Computed values

According to TASK, tetragonal NaLi2CrO4 [#121] has a net magnetization of 0.12 μB/atom.

According to PBEsol+SOC, tetragonal Zr2CoPtCu2In2 [#115] has a net magnetization of 0.08 μB/atom.

At the r²SCAN level, orthorhombic Mn4Fe2GaGe [#47] shows a net magnetization of 1.83 μB/atom.

According to HSE06, cubic V3NiN [#221] (in the unit cell of V3PtN) has a net magnetization of 0.65 μB/atom.

At the LDA level, hexagonal ZrMn6GaSn5 [#187] shows a net magnetization of 0.99 μB/atom.

At the MS-B86bl level, tetragonal ErHf2Ga4 [#139] shows a net magnetization of 0.41 μB/atom.

At the PBEsol level, trigonal Zn3Mn3Se2Te4 [#156] shows a net magnetization of 1.22 μB/atom.

According to SCAN, tetragonal Li2MnCl4 [#82] has a net magnetization of 0.71 μB/atom.